Calculations on Ge3SiC2 (P3m1) with TPSS (remark: doubtful: it includes the strain energy of another functional's geometry) yield a formation enthalpy of 0.34 eV per atom.
With vdW-DF-cx, we obtain for NbMoS$_3$ (P2$_1$/m, monoclinic) (remark: doubtful: it includes the strain energy of another functional's geometry) a formation enthalpy of -1.09 eV per atom.
With WC, we obtain for Pb$_3$PSb (P2, monoclinic) (P2 ordered phase) (remark: doubtful: it includes the strain energy of another functional's geometry) a formation enthalpy of 0.21 eV per atom.
With SevenNet-0 (machine-learned potential), we obtain for CsTiSSe (Pmm2, orthorhombic) a formation enthalpy of -1.16 eV per atom.
With PBE+D3(BJ), we obtain for Ti$_2$P$_2$As$_3$I$_3$ (Cm, monoclinic) a formation enthalpy of -0.35 eV per atom.
With r2SCAN+rVV10+SOC, we obtain for PbCdSeTe (R3m, rhombohedral) a formation enthalpy of -0.27 eV per atom.
Calculations on Cu2ZnSnS3Se (C2) with PBE+D3(BJ) (remark: doubtful: it includes the strain energy of another functional's geometry) yield a formation enthalpy of -0.48 eV per atom.
With PBE+U, we obtain for K4NaCrO4 (Pmmn) a formation enthalpy of -1.57 eV per atom.
With WC, we obtain for In$_2$AlPSb$_2$ (I$\bar{4}$m2, tetragonal) a formation enthalpy of -0.12 eV per atom.
With DFT (PBEsol), we obtain for Ga$_5$InSb$_6$ (P3m1, trigonal) a formation enthalpy of -0.10 eV per atom.
Calculations on GaNbO4 (P21/c) with SevenNet-l3i5 (machine-learned potential) yield a formation enthalpy of -2.04 eV per atom.
With RPBE, we obtain for Mg$_2$CdZnO$_4$ (P3m1, trigonal) (remark: doubtful: it includes the strain energy of another functional's geometry) a formation enthalpy of -1.74 eV per atom.